1. Sr2CoSbO6 in P21/c: r2SCAN+U V/N 12.4 A^3/atom
2. CaMg$_{2}$Cu in P4/nmm: r²SCAN colour parameter L* 92, CIELAB red-green coordinate a* -2, colour coordinate b* 3, chroma in the CIE L*a*b* colour space 4
3. FeAu2F8 in P21/c: HSE06 calculated energy gap for one spin direction 3.45 eV
4. Lu$_{2}$AlSi$_{2}$ in Immm: r²SCAN absorptive part of the interband relative permittivity at 0.5 eV 21, absorptive part of the interband relative permittivity at 0.75 eV 16, absorptive part of the interband relative permittivity at 1 eV 16, absorptive part of the interband relative permittivity at 1.25 eV 17, absorptive part of the interband relative permittivity at 1.5 eV 20, absorptive part of the interband relative permittivity at 2 eV 20
5. Sc$_{3}$CuN in Imma: r²SCAN Sc 3d electron count per atom (filled states) 1.8, centroid of the occupied Sc 3d PDOS (E$_{F}$ = 0) -1.81 eV, Cu 3d electron count per atom (filled states) 9.6, centroid of the occupied Cu 3d PDOS (E$_{F}$ = 0) -3.09 eV, N 2p electron count per atom (filled states) 4.3, centroid of the occupied N 2p PDOS (E$_{F}$ = 0) -4.01 eV
6. Zr2Pd3 in Cmcm: r²SCAN NN Zr–Pd separation 2.75 angstrom
7. NiCu$_{2}$Zn in P4/mmm: r²SCAN electronic DOS at the Fermi energy 0.25 per eV per atom
8. RaNi$_{2}$F$_{6}$ in P$\bar{3}$1m: r2SCAN+U enthalpy of formation -2.90 eV per atom
9. Pr$_{12}$Re$_{5}$C$_{15}$ in P$\bar{6}$2m: r²SCAN absorptive part of the interband relative permittivity at 0.5 eV 13, absorptive part of the interband relative permittivity at 0.75 eV 12, absorptive part of the interband relative permittivity at 1 eV 9.8, absorptive part of the interband relative permittivity at 1.25 eV 13, absorptive part of the interband relative permittivity at 1.5 eV 16, absorptive part of the interband relative permittivity at 2 eV 14
10. Ba$_{2}$Sr$_{6}$Ca$_{3}$ in Immm: r²SCAN Ba 5p electron count per atom (filled states) 6.0, centroid of the occupied Ba 5p PDOS (E$_{F}$ = 0) -14.49 eV
11. HfCo3Al2 in P-3m1: r²SCAN d ln M/d ln V 2.37, bulk modulus 163 GPa
12. Sr2CaLaTe4 in P2/m: r2SCAN+rVV10 C44 38.1 GPa, C55 37.0 GPa, C66 27.0 GPa, C15 -14.6 GPa, C25 15.3 GPa, C35 -0.1 GPa
13. K$_{2}$UO$_{2}$I$_{4}$ in C2/m: r2SCAN+rVV10 average electron effective mass 23.00 m0
14. La$_{2}$Pd$_{3}$InGe$_{4}$ in P$\bar{4}$m2: r²SCAN enthalpy of formation -0.81 eV per atom
15. EuI$_{3}$ in Cmcm: r2SCAN+rVV10 enthalpy of formation -1.41 eV per atom
16. Ca$_{5}$Sn$_{3}$Br$_{16}$ in Cm: r2SCAN+rVV10 Sn 5s electron count per atom (filled states) 2.0, occupied Sn 5s band center relative to the valence band maximum -4.85 eV, Sn 5p electron count per atom (filled states) 1.4, Br 4p electron count per atom (filled states) 5.6, occupied Br 4p band center relative to the valence band maximum -2.29 eV